First-principles data

DFT (PBE) gives a nanosheet of copper monoxide (in the unit cell of SnO) an average DOS within approximately ±0.2 eV of the Fermi level of 0.417 states/eV per atom.

DFT (PBE) gives ZrTiSr2S6 (#123) an average DOS within approximately ±0.2 eV of the Fermi level of 0.147 states/eV per atom.

HSE06@PBE gives a nanosheet of SnSr5O6 a calculated E_g of 1.5 eV.

DFT (PBEsol) gives Ti2Hf4C3N3 (#6) an average volume per atom of 11 Å³ per atom.

rSCAN gives WMoS4 (P-6m2) (remark: doubtful: it includes the strain energy of another functional's geometry) a formation energy of -1.0 eV/atom.

EAM (force field) gives PtAu (P-6m2) (+2.25% biaxial strain in the (0001) plane) (remark: doubtful: it relaxed to a cell whose proportions differ from the given one's by over 8%; without LO-TO splitting) an ω_max(Γ) of 145 1/cm.

PET-OMat-S (machine-learned potential) gives ZnMg3Se4 (#166) a modulus of rigidity (Hill average) of 30.17 GPa, a Hill-averaged Young's modulus of 77.51 GPa, a C11 of 105.4 GPa, a C12 of 41.11 GPa, a C13 of 33.22 GPa and a C33 of 113.6 GPa.

r2SCAN meta-GGA predicts that MnLa2SbO7 (#74) has a magnetic moment of 0.4 μB/atom.